DFT results

| Crystal | Space group | Theory | net spin moment [μB per atom] |
|---|---|---|---|
| Cs2TlP7 | Cm | r2SCAN+rVV10 | 0.00 |
| Nb2WRe | Fm-3m | DFT-r2SCAN | 0.00 |
| Li5Sn2Bi | P4/mmm | r2SCAN+rVV10 | 0.00 |
| Ti2MoCu | P4/mmm | DFT-r2SCAN | 0.00 |
| ScIrSe3 | Pnma | DFT-r2SCAN | 0.00 |
| Y3AlC3 | Pnma | DFT-r2SCAN | 0.00 |
| CaInSi | P3m1 | DFT-r2SCAN | 0.00 |
| ferrous oxide | Ama2 | r2SCAN+U | 0.00 |
| Sb4O4BrF3 | Pm | r2SCAN+rVV10 | 0.00 |
| Ca10V6O25 | P-6 | r2SCAN+U | 0.00 |
| calcium sodium phosphate | Cmcm | r2SCAN+U | 0.00 |
| Pt2Se3S | P-3m1 | r2SCAN+rVV10 | 0.00 |